Simulation summary

compound & symmetry & case & functional & remark & result \\
\hline
free-standing HfO₂ slab (parent phase: tetragonal P42/nmc, orientation: (001), cation layers: 8) & - & indexed on a 3.6 × 3.6 × 5.2 Å cell, in-plane lattice relaxed, with areas as cut, bare & r2SCAN+rVV10 & not checked against measurements; the film left that phase as it relaxed, and what it became depends on the search; the k-mesh can miss a band edge & ionisation energy (mean of both faces) 8.44 eV; depth of the conduction band minimum below the vacuum level, averaged over both faces 3.79 eV; theoretical bandgap energy (counting any surface states) 4.65 eV \\
the aqueous equilibrium [Mg(H2O)6]²⁺ ⇌ [Mg(OH)(H2O)5]⁺ + H⁺ & - & - & ωB97M-V/C-PCM//B3LYP-D4 with no outer waters and a literature proton hydration energy & the same calculation in ωB97M-V/SMD missed its lab check & −log₁₀ K_a (T = 25 °C) 9.3 \\
hydroxylated (0001) surface of α-Al₂O₃ with a bridging OH density of 15.3 nm⁻² & - & surface O atom (bonded to H and 2 Al, and to Ga of the adsorbate; donating 2 H bonds to O; level with the adsorbate-free surface's top heavy atom) beside intact adsorbed GaF3, coverage 0.73 per nm² & HSE06 ΔSCF on r2SCAN+rVV10 geometries & its lab check passed, but had no case like this & E_B(O 1s) (adsorbate-free surface E_vac = 0, calibrated to one experimental line) 536.97 eV; O 1s chemical shift referenced to the substrate's own O 1s line 2.82 eV \\
a-InGaZnO₄ (cooling rate 270 K/ps) & - & Ga atom (bonded to 4 O; 3.93 Å from the defect) at an O vacancy (charge 0; the missing O was bonded to 2 In and 1 Zn; nearest metals Zn at 1.7 Å, In at 1.9 Å, In at 2.4 Å, Zn at 2.9 Å and Zn at 3.1 Å) & LAK on r2SCAN geometries & such values missed their lab check; a learned potential made the glass & ⁷¹Ga quadrupolar coupling constant C_Q 13.8 MHz \\
the reaction Mo(NH2)F6* + H* → Mo(NH2)F5* + HF* on Mo/N-terminated β-Mo2N(001) & - & - & harmonic transition-state theory on rev-vdW-DF2 & this method missed its lab check on barriers; only an estimate, as no saddle converged & base-10 logarithm of the per-site forward rate constant in s⁻¹ at 200 °C and unit coverages -6.8; base-10 logarithm of the per-site forward rate constant in s⁻¹ at 300 °C and unit coverages -3.3; base-10 logarithm of the per-site forward rate constant in s⁻¹ at 400 °C and unit coverages -0.9; base-10 logarithm of the per-site reverse rate constant in s⁻¹ at 300 °C and unit coverages -0.1 \\
reaction Ti(NH2)CpCl3* → TiCp(NH)Cl3* + H* on N/Ti-terminated TiN(100) & - & - & optB88-vdW//rev-vdW-DF2 & this method puts whole depositions too far uphill & reaction energy E_rxn, non-interacting separate adsorbates 0.64 eV \\
a layer of atomic H on the Ru(0001) surface & - & 15.7 H atoms/nm² & BEEF-vdW on rescaled rev-vdW-DF2 geometries & the same calculation in rev-vdW-DF2 missed its lab check on pure metals & mean adsorption energy per H atom (H taken from gaseous ½ H2, negative if exothermic) -0.36 eV \\
amorphous In₂O₃ (a-In₂O₃) & - & O atom (bonded to 3 In; 2.65 Å from the defect) at interstitial H (charge -1; as H on metal; nearest metals In at 1.9 Å, In at 2.0 Å, In at 2.9 Å, In at 3.1 Å and In at 3.1 Å) & r²SCAN & not checked against measurements; a learned potential made the glass; usually not the lowest form at this charge; without the cell's charged background, about 0.2 eV higher per unit of positive charge; with the core hole its sign may differ & initial-state contribution to the O 1s binding energy shift from the average over O atoms in the defect-free film 0.33 eV; initial-state contribution to the O 1s binding energy shift, referenced to the same atom with no defect present 0.28 eV \\
c-Si & - & Al_Si–In_Si, in its lowest form at each charge & DD-r2SCAN & the pair may not be bound & lowest principal value of the defect elastic dipole, q = -2, Fermi energy at the valence-band maximum (expansion positive) 9.7 eV; second-largest principal value of the elastic dipole tensor P_ij at q = -2 with the Fermi level at the valence band edge (positive sign for expansion) 10.3 eV; highest elastic dipole principal value for the defect with charge -2, Fermi level at the top of the valence band (expansion positive) 10.3 eV \\
β-Ga₂O₃ (space group C2/m) doped with 9.5×10²⁰ cm⁻³ Ti substituting for 2.5% of the Ga & - & periodic array of neutral dopants, site beside 6 O, at the undoped r2SCAN lattice, no spin-orbit coupling & r²SCAN & not checked against measurements; dopant states pin the Fermi level, so the carrier count is an estimate & ratio of doped to pristine conduction band velocity where E_F would lie with one electron per dopant, corrected for the array's zone folding 0.98; spectral weight retained by the unfolded CB at the energy that one electron per dopant would fill it to 97 %; Ti character of the conduction band at the Fermi level corresponding to one electron per dopant 1.4 %; host CB weight on the substitution site before doping (at E_F for one electron per dopant) 1.3 % \\
orthorhombic OsTaTe₄ & Pmn2₁ & r2SCAN structure, axes a < b < c & r²SCAN & without dispersion, so weakly bound layers or chains may lie too far apart & areal ballistic conductance for transport normal to the (001) plane 0.0411 ×10¹⁵ S/m²; areal ballistic conductance for transport normal to the (100) plane 0.190 ×10¹⁵ S/m²; areal ballistic conductance for transport normal to the (010) plane 0.0784 ×10¹⁵ S/m²; areal ballistic conductance for transport normal to the (110) plane 0.183 ×10¹⁵ S/m²; areal ballistic conductance for transport normal to the (101) plane 0.184 ×10¹⁵ S/m²; areal ballistic conductance for transport normal to the (011) plane 0.0679 ×10¹⁵ S/m² \\
α-cristobalite SiO2(101) with 4.9 single silanols per nm² & - & reaction O-H* + CoCp2 → O-Co(C5H5)* + CpH (first ligand exchange), 1.63 nm² cell & RPBE//r2SCAN+rVV10 & not checked against measurements & ΔE_ads before reaction (negative if bound) 0.27 eV; reaction energy excluding product desorption (separated reactants to adsorbed products) 0.82 eV \\
zinc-doped InAs (F-43m) with a dopant concentration of 6.6×10²⁰ atoms/cm³ (3.7% of the indium replaced) & - & periodic array of neutral dopants, at the undoped r2SCAN+rVV10 lattice, no spin-orbit coupling & TASK on r2SCAN geometries & not checked against measurements & rms hole–impurity matrix element times supercell volume at momentum transfer 0.60 Å⁻¹, 0.28 eV from the band edge 12 eV Å³ \\
rutile O₂Ti & P4₂/mnm & point defect Cu_Ti, charge -1, spin 1, about D2h symmetry, nucleus: Ti with 6 O at 1.90 to 1.99 Å, 2.92 Å from the atom with the most spin, mean of 2 alike & PBEsol on HSE06 geometries & - & Voronoi atomic spin population ρ 0.001 electrons \\
HfSiO4 & I41/amd & interstitial W & r²SCAN & - & Bader charge of the W atom in charge state -1 0.46 e; Bader charge of the W atom in charge state -2 0.16 e; Bader charge of the W atom in charge state -4 -0.19 e \\
wurtzite AlN & - & point defect Tiᵢ & r²SCAN & - & Bader charge of the Ti atom in charge state +4 1.93 e; Bader charge of the Ti atom in charge state +3 1.61 e; Bader charge of the Ti atom in charge state +2 1.24 e; Bader charge of the Ti atom in charge state +1 0.79 e; Bader charge of the Ti atom in charge state 0 0.12 e \\
perovskite SrHfO3 with 1 Si for Hf in 8 formula units & - & stress-free, space group R-3, pseudocubic axes a ≤ b ≤ c, single domain at 0 K and fixed strain & LDA & not checked against measurements & dielectric constant along c between fields of ±1 MV/cm 35.9; induced polarization along c at 1 MV/cm 3.09 μC/cm2; c-axis energy storage density (ESD) at 1 MV/cm 1.54 J/cm³ \\
solution equilibrium F^- + [CrF₅(H₂O)]^2- <=> [CrF₆]^3- + H₂O with water as the solvent & - & - & r2SCAN-D4/SMD//B3LYP-D4 with no outer waters & the same calculation in ωB97M-V/SMD missed its lab check; the method's mean absolute error on like measurements is 8.8 log units & decadic logarithm of the complexation constant at 25 °C 7.3 \\
HfZrO4 & Pc & vacancy of Hf next to interstitial H, polar orthorhombic phase, Hf and Zr in alternate (001) planes, charge -3, C1 symmetry & PBEsol at r2SCAN's lattice & - & H–O bond length at the defect 0.980 Å; d(H···O) from the defect H to the closest acceptor it faces 2.325 Å \\
gaseous bis(1-dimethylamino-2-methyl-2-propoxo)germanium (Ge(dmamp)2) & - & C atom (bonded to 3 H and C; the lower in binding energy of 2 such; one of 2 alike), isolated molecule & RPBE ΔSCF on r2SCAN+rVV10 geometries & - & binding energy E_b of the carbon 1s level with respect to the vacuum level on a scale anchored to one measured peak 289.62 eV; C 1s binding energy shift relative to C bonded to 4 H in gas-phase CH₄ -1.22 eV \\
amorphous Si3N4 with 4.3 NH2 and 4.3 NH per nm² & - & reaction Ru(tmm)(CO)3 → Ru(tmm)(CO)2* + CO (Ru(tmm)(CO)3 = tricarbonyl(trimethylenemethane)ruthenium) at a full inhibitor layer of pivalic acid (bound by tBuCOOH + NH2* → C5H9O2* + NH3; 3.4 per nm²), 1.16 nm² cell, gas at 10 Pa & transition-state theory on r2SCAN+rVV10 & not checked against measurements; from a constrained structure, not a true saddle; its edge-sharing tetrahedra may be unusually reactive; one patch of a glass that a learned potential made; the slab has a lower form; with estimated vibrations & log₁₀ of the Arrhenius prefactor for the surface reaction starting from the adsorbed state, in s⁻¹, at 250 °C 13.5 \\
stack of α-In2Se3-type Ga2Se3 (fourfold side down), α-In2Se3-type Ga2Se3 (fourfold side up) and α-In2Se3-type Ga2Se3 (fourfold side up) (bottom to top) in AbBcA BaCcB CbAaC stacking & - & sites lettered from the bottom, anions in capitals & rev-vdW-DF2 & not checked against measurements; rough, as the gap is nearly or fully closed & E_VBM − E_vac (top side) -4.202 eV; CBM energy referenced to the top-surface vacuum level -4.173 eV \\
Si-terminated IrSi(011) slab with Pt substituted at one Si site 1.5 Å below the surface & - & axes b < a < c & rev-vdW-DF2 & this method missed its lab check on pure metals & E_sub (Pt replacing Si, solid Pt and Si as references) 2.49 eV \\
amorphous 3:1:2 indium-gallium-zinc oxide & - & In atom (neighbours O at 2.11, 2.14, 2.15, 2.18 and 2.20 Å; nearest metal In at 3.13 Å; 2.02 Å from the defect) at an O vacancy (charge +1; the missing O was bonded to 3 In; nearest metals In at 2.0 Å, In at 2.0 Å, In at 2.2 Å, Ga at 3.5 Å and Zn at 3.7 Å) & r²SCAN & a learned potential made the glass; this form is never the stable one in HSE06 & spin-up minus spin-down s-electron count in the atomic PAW sphere 0.027 electrons; p component of the local spin magnetization in the PAW sphere 0.025 electrons; d-projected spin population within the atomic PAW sphere 0.010 electrons \\